DFT results

According to vdW-DF2, the (010) face of Ag₂HgGeSeTe₃ (Cm) (13.3 Å film) has an ionization energy of 5.63 eV. According to PBEsol, the (110) face of Zr₂MoRh intermetallic (Fm3̄m) (9.2 Å film) has a surface energy of 2.26 J/m2. At the rMS-RPBEl level, the (001) face of ZrTa₅Ru₆ intermetallic (P2/m) (6.8 Å film) shows a work function of 4.52 eV. According to HISS, a neutral scandium vacancy defect (VSc) (next to 2 Co and 6 Ru) in Sc₆Ru₅Co intermetallic (Immm) (24-atom cell) has a density of states within about 0.4 eV of the Fermi level of 0.456 states/eV per atom. According to r2SCAN+SOC, the (010) face of Y₃C (yttrium carbide) (Immm) (9.9 Å film) has a density of states within about 0.2 eV of the Fermi level of 0.861 states/eV per atom. At the HSEsol level, the (100) surface of Sr2Au2Al (Fdd2) (5.4 Å film) shows a density of states within about 0.2 eV of the Fermi level of 0.647 states/eV per atom. At the r2SCAN level, ordered Ga₀.₂₅Al₀.₇₅P₀.₂₅Sb₀.₇₅ (R3m) shows a density of states within about 0.4 eV of the Fermi level of 0.048 states/eV per atom. According to MACE-MPA-0 (machine-learned potential), a tungsten-for-scandium substitution (WSc) (13-fold site) in Sc₄HfRu intermetallic (P4/mmm) (1 in 16) has a substitution energy of 1.59 eV.